First-principles data

Compound & Space group & System & Functional & Remark & Isotropic ²⁵Mg hyperfine coupling a [MHz] & Axial ²⁵Mg hyperfine coupling b (A∥ = a + 2b) [MHz] \\
\hline
monoclinic HfO2 & P21/c & C on O's site next to Mg on Hf's site, charge +1, spin 1/2, on the O site with 3 Hf at a mean 2.08 Å, about C1 symmetry, nucleus: Mg with 6 O at 1.97 to 2.46 Å and 1 C at 2.16 Å, part of the defect, 2.16 Å from the atom with the most spin & PBEsol on HSE06 geometries & the isotropic part lacks core polarization & -15.1 & -1.66 \\
HfZrO4 & Pc & Mg on Hf's site next to Ta on Hf's site, polar orthorhombic phase, Hf and Zr in alternate (001) planes, charge -2, spin 1/2, about C1 symmetry, nucleus: Mg with 6 O at 2.07 to 2.30 Å, part of the defect, 3.59 Å from the atom with the most spin & PBEsol on HSE06 geometries & the isotropic part lacks core polarization & -0.02 & -0.08 \\
wurtzite GaN & - & magnesium substitutional on gallium paired with a fluorine substitutional on nitrogen, charge 0, spin 1/2, about C1 symmetry, nucleus: Mg with 1 F at 1.99 Å and 3 N at 2.01 to 2.02 Å, part of the defect, 3.32 Å from the atom with the most spin & r²SCAN on HSE06 geometries & this charge is never the stable one; the isotropic part lacks core polarization & -1.17 & -0.49 \\
cubic diamond (C) & - & magnesium–vacancy pair, charge -1, spin 3/2, about C2h symmetry, nucleus: Mg with 6 C at 2.06 to 2.09 Å, part of the defect, 2.08 Å from the atom with the most spin & DD-PBE0 on HSE06 geometries & the ground state is unsure; the isotropic part lacks core polarization & 8.37 & -1.89 \\
rock-salt MgO & - & lead substitutional on magnesium, charge +1, spin 1/2, about Oh symmetry, nucleus: Mg with 6 O at 2.03 to 2.11 Å, 4.27 Å from the atom with the most spin, mean of 6 alike & r²SCAN on HSE06 geometries & the isotropic part lacks core polarization & -3.84 & -0.42 \\
4H-CSi & - & oxygen substitutional on carbon paired with a magnesium substitutional on silicon, 4H polytype, charge -1, spin 1/2, on the hexagonal site of C and the quasi-cubic site of Si, about Cs symmetry, nucleus: Mg with 1 O at 2.05 Å and 3 C at 2.07 to 2.10 Å, part of the defect, 3.42 Å from the atom with the most spin & PBEsol on HSE06 geometries & the isotropic part lacks core polarization & -1.00 & -0.10 \\